reaction Ru(CH2CHCHCH2)(PhEt)* → Ru(CH2CHCCH2)(PhEt)* + H* on Ru(10-15) precovered with 11.8 H per nm², 1.69 nm² cell, PhEt: ethylbenzene by harmonic transition-state theory on r2SCAN+rVV10//rev-vdW-DF2 (remark: the same calculation in rev-vdW-DF2 missed its lab check on clean surfaces' barriers; an adsorbate's ring lies on the surface, and has nearly left its metal; may be too fast, as any rise to the separated fragments isn't counted) => 200 °C forward rate constant, log10(k/s⁻¹) 5.9, 300 °C forward rate constant, log10(k/s⁻¹) 7.2, 400 °C forward rate constant, log10(k/s⁻¹) 8.1
reaction MoCp2Cl2* → MoCpCl2* + (Cp)* on Mo(110) precovered with 1.7 (Cp) per nm², 1.75 nm² cell by harmonic transition-state theory on optB88-vdW//rev-vdW-DF2 (remark: the same calculation in rev-vdW-DF2 missed its lab check on clean surfaces' barriers; an adsorbed state may be short-lived; the path may rise further; only an estimate, as no saddle converged; may be too fast, as any rise to the separated fragments isn't counted) => 200 °C forward rate constant, log10(k/s⁻¹) 6.4, 300 °C forward rate constant, log10(k/s⁻¹) 7.4, 400 °C forward rate constant, log10(k/s⁻¹) 8.1
CH3CH2CH2CH2* → CH3CH2CH2CH* + H* on θ-CuAl2(101) (Al/Cu-terminated) by harmonic transition-state theory on optB88-vdW//rev-vdW-DF2 (remark: the same calculation in rev-vdW-DF2 missed its lab check on barriers) => 200 °C forward rate constant, log10(k/s⁻¹) -0.2, 300 °C forward rate constant, log10(k/s⁻¹) 2.1, 400 °C forward rate constant, log10(k/s⁻¹) 3.7, log10 k_b (s⁻¹ per site, unit coverages) at 300 °C 6.6
reaction Rh(EtCp)* + H* → Rh* + EtCpH* on Rh(211), EtCpH: 1-ethylcyclopentadiene by harmonic transition-state theory on optB88-vdW//rev-vdW-DF2 (remark: the same calculation in rev-vdW-DF2 missed its lab check on barriers; an adsorbate's ring lies on the surface, and has nearly left its metal; the saddle is only one stage's, and another may be higher; DFT didn't follow the whole path; the saddle is mainly another motion than the bond's breaking) => log₁₀(k_1/s⁻¹), forward step, per site with θ = 1 for each adsorbed reactant, T = 200 °C -0.4, log₁₀(k_1/s⁻¹), forward step, per site with θ = 1 for each adsorbed reactant, T = 300 °C 1.8, log₁₀(k_1/s⁻¹), forward step, per site with θ = 1 for each adsorbed reactant, T = 400 °C 3.3
Ir(acac)(CO)2* → Ir(acac)(CO)* + CO* on Ir(211) with 6.6 CH3 nm⁻² preadsorbed, 1.82 nm² cell, acac: acetylacetonate by harmonic transition-state theory on optB88-vdW//rev-vdW-DF2 (remark: the same calculation in rev-vdW-DF2 missed its lab check on clean surfaces' barriers; may be too fast, as any rise to the separated fragments isn't counted) => 200 °C forward rate constant, log10(k/s⁻¹) 12.0, 300 °C forward rate constant, log10(k/s⁻¹) 12.1, 400 °C forward rate constant, log10(k/s⁻¹) 12.2, log10 of the reactive sticking coefficient at 300 °C, neglecting site blocking by the layer 0.0
reaction Al(N(CH3)2)2(MeCp)* → Al(N(CH3)2)(MeCp)* + N(CH3)2* on Al-terminated D023-ZrAl3(110) by harmonic transition-state theory on RPBE//rev-vdW-DF2 => 200 °C forward rate constant, log10(k/s⁻¹) 9.6, 300 °C forward rate constant, log10(k/s⁻¹) 10.3, 400 °C forward rate constant, log10(k/s⁻¹) 10.7, log10 k_b (s⁻¹ per site, unit coverages) at 300 °C 0.8, log10 of the reactive sticking coefficient at 300 °C -3.0
Al–Cl bond cleavage in Al(acac)Cl* giving Al(acac)* + Cl* on RuAl(110) with Al/Ru termination, acac: acetylacetonate by harmonic transition-state theory on optB88-vdW//rev-vdW-DF2 (remark: the same calculation in rev-vdW-DF2 missed its lab check on barriers) => 200 °C forward rate constant, log10(k/s⁻¹) 9.7, 300 °C forward rate constant, log10(k/s⁻¹) 10.7, 400 °C forward rate constant, log10(k/s⁻¹) 11.4, log10 k_b (s⁻¹ per site, unit coverages) at 300 °C 12.8
reaction Ni(tmeda)Cl2* + H* → Ni(tmeda)Cl* + HCl* on Al/Ni-terminated NiAl(110) precovered with 11.0 H per nm², 1.64 nm² cell, tmeda: tetramethylethylenediamine by harmonic transition-state theory on r2SCAN+rVV10//rev-vdW-DF2 (remark: the same calculation in rev-vdW-DF2 missed its lab check on clean surfaces' barriers; may be too fast, as any rise to the separated fragments isn't counted) => log₁₀(k_1/s⁻¹), forward step, per site with θ = 1 for each adsorbed reactant, T = 200 °C -5.2, log₁₀(k_1/s⁻¹), forward step, per site with θ = 1 for each adsorbed reactant, T = 300 °C -2.0, log₁₀(k_1/s⁻¹), forward step, per site with θ = 1 for each adsorbed reactant, T = 400 °C 0.3
reaction Hf(CH3O)(MeCp)2N* + H* → Hf(MeCp)2N* + CH3OH* on Hf/N-terminated HfN(100) by harmonic transition-state theory on r2SCAN+rVV10//rev-vdW-DF2 (remark: the same calculation in rev-vdW-DF2 missed its lab check on barriers; a much lower path may exist) => log₁₀(k_1/s⁻¹), forward step, per site with θ = 1 for each adsorbed reactant, T = 200 °C -19.3, log₁₀(k_1/s⁻¹), forward step, per site with θ = 1 for each adsorbed reactant, T = 300 °C -13.7, log₁₀(k_1/s⁻¹), forward step, per site with θ = 1 for each adsorbed reactant, T = 400 °C -9.7
SiI2OC(CH3)(CHC(CH3)(O))* → acac* + SiI2* on Co/Si-terminated CoSi2(110), acac: acetylacetonate by harmonic transition-state theory on r2SCAN+rVV10//rev-vdW-DF2 (remark: the same calculation in rev-vdW-DF2 missed its lab check on barriers) => 200 °C forward rate constant, log10(k/s⁻¹) 6.9, 300 °C forward rate constant, log10(k/s⁻¹) 7.8, 400 °C forward rate constant, log10(k/s⁻¹) 8.4